Within ωB97M-V//PBE0-D3(BJ), the gas-phase reaction [Zr(vinyl)4]2 → 2 Zr(vinyl)4 (remark: not checked against measurements) is found to have a ΔH$_{diss}$ at 298 K of 81.2 kJ/mol, a ΔG$_{rxn}$ at 298 K and 1 bar of 10 kJ/mol and a ΔG$_{rxn}$ at 500 K and 1 bar of -35 kJ/mol. the gas-phase reaction [RhCl(CO)2]2 → 2 RhCl(CO)2 was studied in r²SCAN-D4//PBE0-D3(BJ) (remark: not checked against measurements), where its ΔH$_{diss}$ at 298 K equals 242.0 kJ/mol.